DFT results

compound & space group & case & theory & result \\
\hline
TiTa4W & C2/m & - & DFT-r2SCAN & interband contribution to ε$_2$ at 0.5 eV 119; interband contribution to ε$_2$ at 0.75 eV 70; interband contribution to ε$_2$ at 1 eV 41; interband contribution to ε$_2$ at 1.25 eV 23; interband contribution to ε$_2$ at 1.5 eV 15; interband contribution to ε$_2$ at 2 eV 13 \\
Zr5Rh3 & P63/mcm & - & DFT-r2SCAN & intraband plasma frequency 2.76 eV; Fermi velocity v$_F$ (rms) 2.60 ×10⁵ m/s; product of resistivity and mean free path 18.3 ×10⁻¹⁶ Ω m²; minimum plasma energy ħω_p 2.13 eV; plasma frequency along the direction where it is highest 3.71 eV; figure of merit ρλ along the optimal transport axis 11.4 ×10⁻¹⁶ Ω m² \\
SnRuHf & #189 & - & DFT-r2SCAN & interband contribution to ε$_2$ at 0.5 eV 15; interband contribution to ε$_2$ at 0.75 eV 10; interband contribution to ε$_2$ at 1 eV 12; interband contribution to ε$_2$ at 1.25 eV 17; interband contribution to ε$_2$ at 1.5 eV 15; interband contribution to ε$_2$ at 2 eV 18 \\
Tl$_2$PbCuN$_6$O$_{12}$ & #69 & - & DFT-r2SCAN & ratio of bulk modulus to shear modulus 2.57; longitudinal wave speed c$_L$ 3.26 km/s; sound velocity v$_T$ (shear mode) 1.65 km/s; average acoustic velocity 1.85 km/s; Debye temperature 229 K; minimum phonon thermal conductivity 0.63 W/m·K \\
GaFe$_3$As & #187 & - & DFT-r2SCAN & D(E$_F$) 0.50 per eV per atom \\
europium(II) bromide (EuBr$_2$) & #85 & 151Eu Mössbauer spectroscopy & r2SCAN+rVV10 & mean IS (vs. EuF$_3$) -14.4 mm/s \\
Al$_2$Zr$_8$C$_3$N$_3$ & #164 & - & DFT-r2SCAN & PDOS(E$_F$) of zirconium 4d orbitals per eV per atom of Zr 0.45; PDOS(E$_F$) of aluminum 3p orbitals per eV per atom of Al 0.18; PDOS(E$_F$) of carbon 2p orbitals per eV per atom of C 0.046; PDOS(E$_F$) of nitrogen 2p orbitals per eV per atom of N 0.056 \\
TiScK$_2$As$_2$O & #71 & - & DFT-r2SCAN & magnetic polarization J 0.072 T; electron spin polarisation at ε$_F$ 81 % \\
MoTa$_2$Se$_6$ & #12 & - & r2SCAN+rVV10 & interband contribution to ε$_2$ at 3 eV 8.0; interband contribution to ε$_2$ at 5 eV 11 \\
Gd4Hf3O12 & P-1 & - & DFT-r2SCAN & C$_{24}$ 8.8 GPa; C$_{25}$ -6.6 GPa; C$_{26}$ -2.8 GPa; C$_{34}$ 14.4 GPa; C$_{35}$ -4.4 GPa; C$_{36}$ -2.9 GPa \\
ReBe22 & Fd-3m & - & DFT-r2SCAN & reflectance trough wavelength 580 nm; R$_{min}$ at the reflectivity dip 51 % \\
ZnVZr$_2$ & #123 & - & DFT-r2SCAN & number of electrons in occupied 4d states per Zr atom 3.3; occupied Zr 4d band centre relative to E$_F$ -1.76 eV; number of electrons in occupied 3d states per V atom 3.8; occupied V 3d band centre relative to E$_F$ -1.82 eV; number of electrons in occupied 3d states per Zn atom 9.9; occupied Zn 3d band centre relative to E$_F$ -7.22 eV \\